Computed values

Formula  Space group  Case  Theory  Remark  Result
trigonal CrMoN<sub>2</sub>  P-3m1, No. 164  -  TPSS  -  average DOS within approximately ±0.2 eV of the Fermi level 0.672 states/eV per atom; mean magnitude of the group velocity on the Fermi surface 4.391 10⁵ m/s
InCuO  Cmme  -  r2SCAN meta-GGA  doubtful  average DOS within approximately ±0.2 eV of the Fermi level 0.068 states/eV per atom
InGa4  P4/nbm  -  GGA-PBEsol  -  average DOS within approximately ±0.2 eV of the Fermi level 0.380 states/eV per atom
orthorhombic Au<sub>2</sub>Cu<sub>2</sub>In<sub>3</sub>Sn  Pmm2, No. 25  -  optB88-vdW  -  average DOS within approximately ±0.2 eV of the Fermi level 0.332 states/eV per atom
tetragonal ScAu<sub>2</sub>  I4/mmm, No. 139  -  DFT-LDA  -  average DOS within approximately ±0.2 eV of the Fermi level 0.332 states/eV per atom; mean magnitude of the group velocity on the Fermi surface 5.933 10⁵ m/s
MoRu  P-6m2  +2% uniaxial strain along [11-20], other dimensions held  GGA-PBEsol  -  average DOS within approximately ±0.2 eV of the Fermi level 0.948 states/eV per atom; mean magnitude of the group velocity on the Fermi surface 4.823 10⁵ m/s; strain-induced change in total energy 7.505 meV per atom; uniaxial stress (+ tensile, − compressive) 8.312 GPa
monoclinic PtAuSi<sub>2</sub>  P2<sub>1</sub>/m, No. 11  -  GGA-PBE  -  average DOS within approximately ±0.2 eV of the Fermi level 0.308 states/eV per atom
hexagonal ReB<sub>2</sub>  -  under 2 GPa  LAK  -  average DOS within approximately ±0.2 eV of the Fermi level 0.199 states/eV per atom
Co2ZrSi2  I4/mmm  -  GGA-PBEsol  -  average DOS within approximately ±0.2 eV of the Fermi level 0.493 states/eV per atom
Ca2ZnBi2  Ibam  -  PBE+D3  -  average DOS within approximately ±0.2 eV of the Fermi level 0.112 states/eV per atom
trigonal Ru<sub>2</sub>RhNi  P3m1, No. 156  -  DFT-LDA  -  average DOS within approximately ±0.2 eV of the Fermi level 1.279 states/eV per atom; mean magnitude of the group velocity on the Fermi surface 3.210 10⁵ m/s
hexagonal TaMoSe<sub>4</sub>  P-6m2, No. 187  -  DFT-LDA  -  average DOS within approximately ±0.2 eV of the Fermi level 0.438 states/eV per atom